| crystal | space group | system | functional | remark | net spin moment [μB/atom] |
|---|---|---|---|---|---|
| M'-type dysprosium orthotantalate | - | under uniaxial strain of -1% in the [010] direction | GGA-PBEsol | not the ground state | 0.8 |
| Ni3Cu | I4/mmm | - | GGA-PBE | - | 0.4 |
| Pb<sub>5</sub>V<sub>4</sub>SnO<sub>15</sub> | Cm, #8 | - | r²SCAN | - | 0.0 |
| Mn2CoPd | P4/mmm | +1% uniaxial strain along [001] | DFT-LDA | - | 2.2 |
| ZnNi2O4 | Fd-3m | - | LDA+U | - | 0.3 |
| SrFeCO<sub>2</sub> | P4/mmm, #123 | - | RPBE | - | 0.4 |
| Ca<sub>2</sub>FeTaO<sub>6</sub> | P4/mmm, #123 | - | GGA-PBEsol | - | 0.4 |
| RuCo<sub>2</sub> | P-3m1, #164 | - | GGA-PBEsol | not the ground state; doubtful | 0.9 |
| SbFeO<sub>2</sub>F<sub>2</sub> | C2/c, #15 | under 4 GPa | HSE03 | - | 0.0 |
| MnCoPtPd | Pmm2, #25 | under uniaxial strain of -0.5% in the [100] direction | GGA-PBE | - | 0.0 |
| HfV<sub>3</sub>O<sub>8</sub> | Pm, #6 | - | PBE0 | - | 0.2 |
| Cs<sub>2</sub>CuF<sub>6</sub> | Fm-3m, #225 | ε<sub>biax</sub> = -1.5% in the (001) plane | rSCAN | - | 0.1 |
| RuCoNi<sub>2</sub>Al<sub>4</sub> | R-3m, #166 | - | r²SCAN | - | 0.2 |
| TaV<sub>2</sub>O<sub>6</sub> | P4<sub>2</sub>nm, #102 | - | r²SCAN | - | 0.3 |
| neodymium ferrite | Pm-3m, #221 | under 10 GPa | GGA-PBE | not the ground state | 0.6 |
| CdCo<sub>7</sub>O<sub>8</sub> | Cm, #8 | - | r²SCAN | - | 0.2 |